At the ωB97M-V//r²SCAN+rVV10 level, the etch step *Al + *OH + HF(g) → *Al-F + H2O(g) (HF turning OH into H2O) on AlN(0001) with 75% of the surface Al atoms terminated by OH and 25% by H₂O (1.00 nm² cell) (remark: not checked against measurements; other bonds change too; the polar slab has an unscreened field; the surface is metastable, as it has a lower form) shows an intrinsic barrier from the adsorbed state of 0.59 eV.
At the HSE06-D3(BJ)//r²SCAN+rVV10 with a CCSD(T) cluster correction level, the etch step (*O)3Ti(OH) + HCl(g) → (*O)3TiCl + H2O(g) (HCl replacing OH; Ti in place of the reacting Si atom) on (101) surface of α-cristobalite SiO₂ with a single-silanol density of 4.9 nm⁻² (1.63 nm² cell) (remark: r2SCAN+rVV10 missed its lab check on barriers; a higher saddle may lie on the way; the saddle covers only a later part of the step) shows an E_act (measured from the beginning of the reaction pathway) of 0.30 eV, a barrier height relative to the separated reactants of -0.59 eV and an overall energy barrier (largest increase from any state to a subsequent one, including desorption) of 0.61 eV.
According to rev-vdW-DF2//r²SCAN+rVV10, the reaction H(g) + F* → HF(g) (abstraction by a radical) at a surface C atom at a step's edge on otherwise H-covered 4H-SiC(0001) with bilayer steps (a neighbouring C bears H, 2.62 nm² cell) (remark: r2SCAN+rVV10 missed its lab check on barriers; a barrierless path may exist) has a forward reaction barrier from the adsorbed state of 0.40 eV, a transition state energy with respect to the isolated reactants of 0.33 eV, an Ea,rev (from adsorbed products) of 2.31 eV and an overall energy barrier including desorption (largest rise from any state to a later one) of 0.40 eV.
According to rev-vdW-DF2//r²SCAN+rVV10, the reaction Cl* + SiMe3* → SiMe3Cl (ligand's removal by a reducing agent's fragment; following SiMe3Cl → SiMe3* + Cl*; the grafted Si is bonded to three Ru of the surface) on Ru(0001) clean surface (1.01 nm² cell) (remark: not checked against measurements; a higher saddle may lie on the way; a lower path may exist) has an activation barrier of 1.83 eV, an Ea,rev (from adsorbed products) of 0.61 eV and an overall energy barrier including desorption (largest rise from any state to a later one) of 1.90 eV.
According to ωB97M-V//r²SCAN+rVV10, the reaction O-H* + MoOCl4 → O-MoOCl3* + HCl on amorphous WO3 with 4.1 OH per nm² (a model of tungsten's native oxide) (1.46 nm² cell) (remark: r2SCAN+rVV10 missed its lab check on barriers; a lower path may exist; one patch of a glass that a learned potential made; the saddle may be that of another motion) has a transition-state energy relative to the adsorbed state of 0.96 eV and a TS energy relative to separated reactants of -0.08 eV.
According to HSE06-D3(BJ)//r²SCAN+rVV10, the reaction Si3H8(g) → Si2H5* + SiH3* (dissociative adsorption; Si2H5 goes to the Ge atom and SiH3 to the Si atom) at the two atoms of one dimer (bare Si and bare Ge) on otherwise H-saturated Si(001)(2×1) (2.36 nm² cell) (remark: r2SCAN+rVV10 missed its lab check on barriers) has a forward reaction barrier from the adsorbed state of 0.30 eV, a transition state energy with respect to the isolated reactants of -0.53 eV, an activation energy of the reverse reaction of 2.26 eV and an energetic span δE, max(Ej − Ei) with state j after state i of 0.30 eV.
At the HSE06-D3(BJ)//r²SCAN+rVV10 level, the reaction O-H* + SiMe2(C2H4CF3)(NMe2) → O-SiMe2(C2H4CF3)* + HNMe2 (SiMe2(C2H4CF3)(NMe2) = (dimethylamino)dimethyl(3,3,3-trifluoropropyl)silane) on a-Al₂O₃ with an OH site density of 7.2 sites/nm² (1.11 nm² cell) (remark: r2SCAN+rVV10 missed its lab check on barriers; a higher saddle may lie on the way; one patch of a glass that a learned potential made; the saddle covers only part of the step; the slab has a lower form) shows a transition-state energy relative to the adsorbed state of 0.81 eV and a TS energy relative to separated reactants of -0.54 eV.
At the HSE06-D3(BJ)//r²SCAN+rVV10 with a CCSD(T) cluster correction level, the etch step I(g) → I (on its neighbour Si), with the surface's Si-Si parted (the first reaction of I• near the Si-Si chain bond of (*Si)(*SiH)2SiI) on Si(110) with one H bonded to every outermost Si atom (1.25 nm² cell) (remark: this method missed its lab check on barriers; a barrierless path may exist; another bond may react more easily; semilocal DFT tends to lower or remove radicals' barriers) shows an intrinsic barrier from the adsorbed state of 0.31 eV and an activation energy of the reverse reaction of 0.28 eV.
According to rev-vdW-DF2//r²SCAN+rVV10, the etch step *Ga + *NH2 + HF(g) → *Ga-F + NH3(g) (HF turning NH2 into NH3) on GaN(10-10), with one NH2 on each top Ga and one H on each top N (0.99 nm² cell) (remark: not checked against measurements; a barrierless path may exist; a higher saddle may lie on the way; the saddle covers only a later part of the step) has an E_act (measured from the beginning of the reaction pathway) of 0.57 eV and a barrier height relative to the separated reactants of -0.55 eV.
According to r²SCAN+rVV10, the reaction CH3* + H* → CH4(g) (recombinative desorption) at two bonded surface atoms (Ge-CH3 and Sn-H) on otherwise H-terminated Ge(110) (1.36 nm² cell) (remark: this method missed its lab check on barriers; a higher saddle may lie on the way; the surface rearranged as it relaxed) has an activation barrier of 2.13 eV and an Ea,rev (from adsorbed products) of 1.72 eV.
At the HSE06-D3(BJ)//r²SCAN+rVV10 level, the ligand transfer F* + AlCl(CH3)2 → CH3* + AlFCl(CH3), which hands CH3 to a top Hf atom (originally bonded to 5 F and 3 O; already with 1 CH3 in place of as many F) on surface-fluorinated monoclinic HfO₂(-111) (F coverage: 18.3 atoms/nm²) (1.31 nm² cell) (remark: r2SCAN+rVV10 missed its lab check on barriers; a higher saddle may lie on the way; a lower path may exist; a surface atom is also pulled from its site; the barrier may be largely the molecule's release from another site; the starting surface has a lower form; the surface is metastable, as it has a lower form) shows an intrinsic barrier from the adsorbed state of 1.36 eV, a TS energy relative to separated reactants of -0.30 eV and a reverse activation barrier relative to the adsorbed products of 1.01 eV.
According to r²SCAN+rVV10, the reaction P=O + NH3 → P(NH2)-OH of one molecule with one P=O bond in borophosphosilicate glass (BPSG) with 3 B and 2 P atoms per 14 Si atoms (Si₂₈B₆P₄O₇₅ cell) (at one 1.46 Å bond picked for a low product, with the attacked P bonded to 4 O, and the double bond's O to 1 P) (remark: barely checked against measurements; the glass is a bond-switching model; other bonds change too; probably about 0.2 eV too low, to judge by coupled cluster on molecules; includes the molecule's move from another atom, where it may react more easily) has an activation barrier ΔE‡ referenced to the molecule's most stable precursor state at the bond of 3.43 eV.
At the r²SCAN+rVV10 level, the reaction AsH3(g) + Cl* → AsH2* + HCl(g) (exchange with a surface group; the molecule's H atom bonds to the surface group's Cl atom, and the rest of the molecule stays on the surface) at a surface In atom on otherwise clean mixed-dimer InP(001)-(2×4) surface (a neighbouring P bears H, 2.77 nm² cell) (remark: not checked against measurements; the barrier may be largely the molecule's release from another site) shows a forward reaction barrier from the adsorbed state of 0.91 eV, a transition state energy with respect to the isolated reactants of 0.40 eV, an Ea,rev (from adsorbed products) of 0.01 eV and an overall energy barrier including desorption (largest rise from any state to a later one) of 1.26 eV.
At the RPBE//r²SCAN+rVV10 level, the reaction benzaldehyde → C7H6O* (in which its C bonds to the surface's N) on bare TiN(100) (1.16 nm² cell) (remark: r2SCAN+rVV10 missed its lab check on barriers) shows a transition-state energy relative to the adsorbed state of 0.81 eV and a TS energy relative to separated reactants of 0.71 eV.
At the rev-vdW-DF2//r²SCAN+rVV10 level, the reaction 2 Bi (top layer) → Bi2(g) + a dimer vacancy (desorption of a group V dimer) at the two atoms of one dimer (bare Bi and bare Bi) on otherwise bare Ge(001)-2×1 surface with a full top layer of Bi atoms (2.56 nm² cell) (remark: not checked against measurements; for the first to leave a perfect terrace; its electronic state is in doubt; no saddle was found) shows an activation barrier of 3.47 eV.
According to PBE0-D3(BJ) on r²SCAN+rVV10 geometries, the reaction Mg-O + H2O → Mg-OH + H-O of one molecule with one Mg-O bond in vitreous MgAl₂O₄ (at one 2.27 Å bond picked for a low transition state, with the attacked Mg bonded to 5 O, and the leaving O to 2 Al and 2 Mg at angles of 86°, 89° and 127° to the bond) (remark: barely checked against measurements; a learned potential made the glass; other bonds change too; probably about 0.2 eV too low, to judge by coupled cluster on molecules; the search is unsure in glasses with a metal; next to no barrier is left with zero-point energy) has an activation barrier ΔE‡ referenced to the molecule's most stable precursor state at the bond of 0.04 eV.
At the r²SCAN+rVV10 level, the etch step *NbOF + *F → NbOF2(g) (the Nb is an adatom, and takes F from the terrace) on Nb(110) with 0.8 F/nm² on the terrace (1.23 nm² cell) (remark: not checked against measurements; a higher saddle may lie on the way) shows an activation barrier of 0.67 eV and a reverse activation barrier relative to the adsorbed products of 0.09 eV.
At the r²SCAN on r²SCAN+rVV10 geometries level, the reaction Si-O + H2O → Si-OH + H-O of one molecule with one Si-O bond in amorphous CaMgSi2O6 (mean over 3 typical bonds) (remark: barely checked against measurements; a learned potential made the glass; probably about 0.2 eV too low, to judge by coupled cluster on molecules; the search is unsure in glasses with a metal; at some sites the attacked bond doesn't fully break; includes the molecule's move from another atom, where it may react more easily; at some sites a higher saddle may lie on the way) shows an activation barrier ΔE‡ referenced to the molecule's most stable precursor state at the bond of 1.32 eV.
According to rev-vdW-DF2//r²SCAN+rVV10, the reaction BuSH → SBu* + H* (by S-H scission; BuSH = butanethiol) on clean Ir(111) surface (1.02 nm² cell) (remark: r2SCAN+rVV10 missed its lab check on barriers) has a transition-state energy relative to the adsorbed state of 0.24 eV and a TS energy relative to separated reactants of -1.41 eV.
At the RPBE//r²SCAN+rVV10 level, the etch step *WO2 + *O → WO3(g) (the W is an adatom, and takes O from the terrace) on W(110) with 3.5 O per nm² on its terrace (1.13 nm² cell) (remark: not checked against measurements) shows an activation barrier of 0.75 eV, a reverse activation barrier relative to the adsorbed products of 0.13 eV and an overall barrier including desorption (largest rise from any state to a later one) of 4.85 eV.
At the r²SCAN+rVV10 level, the reaction EtSH → SEt* + H* (dissociative adsorption) on bare Cu(111) (0.88 nm² cell) (remark: this method missed its lab check on barriers) shows a forward reaction barrier from the adsorbed state of 0.37 eV, a transition state energy with respect to the isolated reactants of -0.55 eV, an activation energy of the reverse reaction of 1.02 eV and an energetic span δE, max(Ej − Ei) with state j after state i of 0.37 eV.
At the rev-vdW-DF2//r²SCAN+rVV10 level, the ligand transfer F* + BCl3 → Cl* + BFCl2, which hands Cl to a top Si atom (originally bonded to 3 N and 1 F) on Si₃N₄(0001) (beta phase) with surface concentrations of 6.0 × 10¹⁴ F/cm² and 6.0 × 10¹⁴ NH/cm² (1.50 nm² cell) (remark: r2SCAN+rVV10 missed its lab check on barriers) shows an intrinsic barrier from the adsorbed state of 1.51 eV, a TS energy relative to separated reactants of 1.20 eV, a reverse activation barrier relative to the adsorbed products of 1.38 eV and an overall barrier including desorption (largest rise from any state to a later one) of 1.51 eV.
According to r²SCAN+rVV10, the reaction NH2* + H2O2 → OOH* + NH3 (surface group's replacement) on amorphous Si2N2O with 1.7 NH2, 3.4 OH and 3.4 NH per nm² (1.18 nm² cell) (remark: not checked against measurements; its edge-sharing tetrahedra may be unusually reactive; one patch of a glass that a learned potential made) has a forward reaction barrier from the adsorbed state of 0.65 eV, a transition state energy with respect to the isolated reactants of -0.14 eV and a barrier for the back reaction out of an intermediate of 0.96 eV.
According to rev-vdW-DF2//r²SCAN+rVV10, the reaction C5H7N2* + H2 → IMe + H* at a full inhibitor layer of 1,3-dimethylimidazol-2-ylidene (bound by IMe → C5H7N2* + ½ H2; 2.6 per nm²) on bare Mo(110) (1.54 nm² cell) (remark: r2SCAN+rVV10 missed its lab check on layers' densities and losses; a lower path may exist; the saddle may be that of another motion) has a transition-state energy relative to the adsorbed state of 0.76 eV, a TS energy relative to separated reactants of 0.67 eV and a largest Ea from a path minimum of 1.40 eV.